DFT results

monoclinic TaNbVO6 (Cm, #8), spins parallel by DFT (r2SCAN) -> net magnetic moment μ 0.3 Bohr magnetons per atom
monoclinic SnPbSSe (Pm, #6) by rev-vdW-DF2 -> calculated band-gap energy 0.7 eV